{"formula": "Ti3Ta3Al2C4", "sg": "P3m1", "xc": "r²SCAN", "ΔHf [eV/atom]": -0.8}
{"formula": "ordered GeS0.5Se0.5", "case": "neutral Se-on-Ge antisite (next to 2 S and 1 Se) in a sheet, 32-site supercell, all Δμ = 0 relative to the elemental phases", "xc": "GGA-PBEsol", "remark": "doubtful", "defect formation enthalpy ΔHf [eV]": 1.6}
{"formula": "Sb2SSeTe", "sg": "P2_1/m", "xc": "HSEsol", "calculated band gap [eV]": 0.2}
{"formula": "AlTaO4", "case": "(001) film, about 10 Å thick", "xc": "optB88-vdW", "EA [eV]": 4.0}